Formula & Functional & Remark & Result \\
\hline
amorphous Hf57Ta43 oxide & r2SCAN+rVV10 & a learned potential made the glass & density d 8.44 g/cm^3 \\
amorphous Ti90Ta10 oxide & r2SCAN+rVV10 & a learned potential made the glass & volumetric mass density 4.412 g/cm^3; Young modulus 112.141 GPa; mean cationic coordination number ⟨CN⟩ 5.638; mean bond length ⟨d⟩ 1.943 angstrom; energy of formation from the elements -3.254 eV per atom \\
amorphous Zr13.5La13.2Hf9.9O57.1N6.3 & r2SCAN+rVV10 & a learned potential made the glass & density d 6.73 g/cm^3 \\
amorphous SbSe (atomic ratio Sb:Se = 28:72) & r2SCAN+rVV10 & a learned potential made the glass & density d 5.00 g/cm^3 \\
amorphous CoFeB (atomic ratio Co:Fe:B = 51:17:32) & r2SCAN & a learned potential made the glass & density d 7.77 g/cm^3 \\
amorphous Co81P19 & r2SCAN & a learned potential made the glass; some cells are partly ordered & density d 8.16 g/cm^3 \\
amorphous Si29.8Al9.4O34.6N26.1 & r2SCAN+rVV10 & a learned potential made the glass & volumetric mass density 2.877 g/cm^3; Young modulus 163.435 GPa; mean cationic coordination number ⟨CN⟩ 4.094; mean bond length ⟨d⟩ 1.726 angstrom; energy of formation from the elements -2.102 eV per atom \\
amorphous Si28.6B8.5O48.4N14.5 & r2SCAN+rVV10 & a learned potential made the glass & volumetric mass density 2.317 g/cm^3; Young modulus 84.150 GPa; mean cationic coordination number ⟨CN⟩ 3.744; mean bond length ⟨d⟩ 1.610 angstrom; energy of formation from the elements -2.359 eV per atom \\
amorphous FeCoP (atomic ratio Fe:Co:P = 55:21:24) & r2SCAN & a learned potential made the glass & volumetric mass density 7.305 g/cm^3; mean coordination number 12.17; mean bond length ⟨d⟩ 2.539 angstrom; energy of formation from the elements -0.162 eV per atom \\
amorphous Si75La25 oxynitride with 67% N & r2SCAN+rVV10 & a learned potential made the glass & density d 4.10 g/cm^3 \\
amorphous GeSeS (atomic ratio Ge:Se:S = 13:57:30) & r2SCAN+rVV10 & a learned potential made the glass & volumetric mass density 3.584 g/cm^3; Young modulus 11.640 GPa; mean coordination number 2.257; mean bond length ⟨d⟩ 2.293 angstrom; energy of formation from the elements -0.031 eV per atom \\
amorphous Si57Al43 oxynitride with 10% N & r2SCAN+rVV10 & a learned potential made the glass & density d 2.70 g/cm^3 \\
amorphous Ti22.4Nb6.5Si2La1.6O67.5 & r2SCAN+rVV10 & a learned potential made the glass & volumetric mass density 4.087 g/cm^3; Young modulus 102.835 GPa; mean cationic coordination number ⟨CN⟩ 5.565; mean bond length ⟨d⟩ 1.971 angstrom; energy of formation from the elements -3.201 eV per atom \\
amorphous Ta19.8Al5.9Hf5.3O69 & r2SCAN+rVV10 & a learned potential made the glass & density d 7.35 g/cm^3 \\
amorphous FeTaB (atomic ratio Fe:Ta:B = 65:17:18) & r2SCAN & a learned potential made the glass & volumetric mass density 9.790 g/cm^3; mean coordination number 12.085; mean bond length ⟨d⟩ 2.553 angstrom; energy of formation from the elements 0.032 eV per atom \\
amorphous Hf31.9Al1.7O66.4 & r2SCAN+rVV10 & a learned potential made the glass & density d 9.19 g/cm^3 \\
amorphous HfO2 & r2SCAN+rVV10 & a learned potential made the glass & density d 9.55 g/cm^3 \\
amorphous Zr25.5La9.4O65.1 & r2SCAN+rVV10 & a learned potential made the glass & volumetric mass density 5.693 g/cm^3; Young modulus 115.869 GPa; mean cationic coordination number ⟨CN⟩ 6.577; mean bond length ⟨d⟩ 2.244 angstrom; energy of formation from the elements -3.700 eV per atom \\
amorphous cobalt-boron-phosphorus alloy (79 at.% Co, 14 at.% B and 7 at.% P) & r2SCAN & a learned potential made the glass & volumetric mass density 8.261 g/cm^3; mean coordination number 12.135; mean bond length ⟨d⟩ 2.420 angstrom; energy of formation from the elements -0.012 eV per atom \\
amorphous Si21Al9.9Zr8.7O32N28.3 & r2SCAN+rVV10 & a learned potential made the glass & volumetric mass density 3.521 g/cm^3; Young modulus 140.960 GPa; mean cationic coordination number ⟨CN⟩ 4.445; mean bond length ⟨d⟩ 1.855 angstrom; energy of formation from the elements -2.198 eV per atom \\
amorphous In14.9Sn14.1Zn10.2O60.8 & r2SCAN+rVV10 & a learned potential made the glass & volumetric mass density 6.508 g/cm^3; Young modulus 111.138 GPa; mean cationic coordination number ⟨CN⟩ 5.409; mean bond length ⟨d⟩ 2.090 angstrom; energy of formation from the elements -1.729 eV per atom \\
amorphous Si60Al40 oxide & a learned potential & - & volumetric mass density 2.384 g/cm^3; atom density 71.230 atoms/nm³; mean cationic coordination number 4.099 \\
amorphous GeSiSbTe (atomic ratio Ge:Si:Sb:Te = 10:10:23:57) & a learned potential & - & volumetric mass density 5.339 g/cm^3; atom density 29.014 atoms/nm³; mean coordination number 2.908 \\
amorphous Si72Al28 oxide & r2SCAN+rVV10 & a learned potential made the glass & density d 2.38 g/cm^3 \\